[r²SCAN] Sc₂₃MoTeSe₂₃S₂₄ (space group P1): shear modulus = 31 GPa, Young's modulus = 79 GPa
[r²SCAN+rVV10] Hg₂CdTe₂S (space group Cmc2₁): shear modulus = 14 GPa, Young's modulus = 37 GPa
[r²SCAN] Sr₂Y₂HfCO₂N₂ (space group I4/mmm): shear modulus = 94 GPa, Young's modulus = 228 GPa
[r²SCAN] HfFeAl (space group Cmcm): shear modulus = 91 GPa, Young's modulus = 221 GPa
[r²SCAN] TaNiSb₂ (space group Pnma): shear modulus = 61 GPa, Young's modulus = 158 GPa
[r²SCAN] Ga₅Rh₃GeO₁₄ (space group R3): shear modulus = 78 GPa, Young's modulus = 202 GPa
[LDA] PtSbAs (space group Pnma): shear modulus = 38 GPa, Young's modulus = 100 GPa
[r²SCAN] NaB13C2 (space group Imma): shear modulus = 126 GPa, Young's modulus = 315 GPa
[r²SCAN] Ta₄Ni₂Rh₇Pt₇ (space group P4/mmm): shear modulus = 125 GPa, Young's modulus = 325 GPa
[r²SCAN+rVV10] TlSc3S5 (space group P21/m): shear modulus = 28 GPa, Young's modulus = 69 GPa
[r²SCAN] Ba5Sc2Nb14O23F2 (space group I4/mmm): shear modulus = 93 GPa, Young's modulus = 234 GPa
[r²SCAN+rVV10] Ag₂TiS₃ (space group P31m): shear modulus = 19 GPa, Young's modulus = 53 GPa
[r²SCAN] Ba₂SrLaRu₂Nb₂O₁₂ (space group P4₂/nnm): shear modulus = 70 GPa, Young's modulus = 187 GPa
[r²SCAN] Cu2Se (space group P-1): shear modulus = 17 GPa, Young's modulus = 47 GPa
[r²SCAN] BaTiN₂ (space group R3): shear modulus = 24 GPa, Young's modulus = 62 GPa
[r²SCAN+rVV10] LiSbTe₂ (space group R3̄m): shear modulus = 22 GPa, Young's modulus = 55 GPa